Q: What does r2SCAN give for O3-NaScO2?
A: The shear modulus is 79 GPa and the Young's modulus is 194 GPa.

Task: estimate the r²SCAN+rVV10 result for GdSc22TiTe12S24 (Pm).
Answer: shear modulus 33 GPa and Young's modulus 83 GPa

Task: estimate the r2SCAN result for Mn17Ge3As4 (P4mm).
Answer: shear modulus 39 GPa and Young's modulus 96 GPa

Task: estimate the r2SCAN result for NaCa2Nd5Al4O16 (Pmm2).
Answer: shear modulus 98 GPa and Young's modulus 248 GPa

Q: What does r²SCAN+rVV10 give for MgNiAl6V8O32 (R3)?
A: The shear modulus is 44 GPa and the Young's modulus is 106 GPa.

Q: What does r2SCAN give for SnAs2O7 (C2)?
A: The shear modulus is 48 GPa and the Young's modulus is 123 GPa.

Task: estimate the r²SCAN+rVV10 result for Sr3La4O3 (I4/mmm).
Answer: shear modulus 34 GPa and Young's modulus 80 GPa

Task: estimate the r²SCAN+rVV10 result for CdPtO2(OH)2 (P21/c).
Answer: shear modulus 61 GPa and Young's modulus 163 GPa

Q: What does r²SCAN+rVV10 give for SrMgTe2 (P21/c)?
A: The shear modulus is 12 GPa and the Young's modulus is 30 GPa.

Task: estimate the r2SCAN result for K4Ba10CuNb15O50 (P2/m).
Answer: shear modulus 54 GPa and Young's modulus 137 GPa

Task: estimate the r²SCAN+rVV10 result for YAgTe2 (P-3m1).
Answer: shear modulus 15 GPa and Young's modulus 39 GPa

Task: estimate the r²SCAN+rVV10 result for Zn2AsI (I-42d).
Answer: shear modulus 19 GPa and Young's modulus 50 GPa

Task: estimate the r²SCAN+rVV10 result for NaTaSe2 (P63/mmc).
Answer: shear modulus 49 GPa and Young's modulus 121 GPa

Q: What does r2SCAN give for ZrNb2C2 (Immm)?
A: The shear modulus is 135 GPa and the Young's modulus is 332 GPa.

Task: estimate the r2SCAN result for CaZr4Al2C3 (P-3m1).
Answer: shear modulus 79 GPa and Young's modulus 194 GPa

Task: estimate the r²SCAN+rVV10 result for FrPrF4 (Pnma).
Answer: shear modulus 27 GPa and Young's modulus 70 GPa

Task: estimate the r²SCAN+rVV10 result for LiIn4Al3As6Te2 (P-4m2).
Answer: shear modulus 25 GPa and Young's modulus 65 GPa

Task: estimate the PBEsol result for CsLaRu4As4 (P4/mmm).
Answer: shear modulus 41 GPa and Young's modulus 103 GPa

Q: What does r²SCAN+U give for Ca10CoCr9O38(O2) (P1)?
A: The shear modulus is 28 GPa and the Young's modulus is 74 GPa.

Task: estimate the r2SCAN result for Sr4MgSiTe2Se (P63/mmc).
Answer: shear modulus 27 GPa and Young's modulus 66 GPa

Q: What does r2SCAN give for zinc diselenite (ZnSe2O5) (Pbcn)?
A: The shear modulus is 31 GPa and the Young's modulus is 81 GPa.

Task: estimate the r2SCAN result for Co3PtN (P63/mmc).
Answer: shear modulus 63 GPa and Young's modulus 173 GPa

Q: What does r2SCAN give for Zn2Hf4N3 (P-3m1)?
A: The shear modulus is 88 GPa and the Young's modulus is 224 GPa.

Task: estimate the r²SCAN+rVV10 result for AgMg2GaTe4 (I-42m).
Answer: shear modulus 14 GPa and Young's modulus 39 GPa

Task: estimate the r2SCAN result for RbKHf6Ti9C12O6 (P-31m).
Answer: shear modulus 100 GPa and Young's modulus 250 GPa

Task: estimate the r2SCAN result for Fe4Co3Ir (Im-3m).
Answer: shear modulus 104 GPa and Young's modulus 267 GPa

Q: What does r2SCAN give for PrSi2 (I41/amd)?
A: The shear modulus is 33 GPa and the Young's modulus is 89 GPa.

Task: estimate the r2SCAN result for CoPt8 (I4/mmm).
Answer: shear modulus 87 GPa and Young's modulus 234 GPa

Q: What does r2SCAN give for Ba24PaZr2TcO32 (P4/mmm)?
A: The shear modulus is 37 GPa and the Young's modulus is 96 GPa.

Q: What does r2SCAN give for BaReF6 (R-3m)?
A: The shear modulus is 25 GPa and the Young's modulus is 65 GPa.

Q: What does r2SCAN give for Na7CuGa8Si16O48 (C2)?
A: The shear modulus is 72 GPa and the Young's modulus is 183 GPa.

Q: What does r²SCAN+D4 give for BiSbO2S (P21/m)?
A: The shear modulus is 14 GPa and the Young's modulus is 35 GPa.